Calculated properties

ordered Rb<sub>0.75</sub>Na<sub>0.25</sub>Br (space group Pm-3m, no. 221)
functional: WC
remark: doubtful: it includes the strain energy of another functional's geometry
alloy formation enthalpy from the Fm-3m parent compounds NaBr and RbBr: 45.32 meV per atom